Calculated properties

gaseous PH2Me, name: methylphosphine by G0W0@ωB97X-D3(BJ)//ωB97X-D3(BJ) (remark: not checked against measurements) → vertical ionization energy from occupied level 6 (counted from the HOMO, degenerate levels as one) 23.5 eV